Computed values

Rb3Pr2PmO6 in C2/m | HSE06 (remark: 4f levels left out) | calculated smallest valence-to-conduction band separation at the same k-point: 4.86 eV
PdZnInGa in I4mm | r2SCAN | ⟨ε2^inter⟩ (800–2500 nm): 41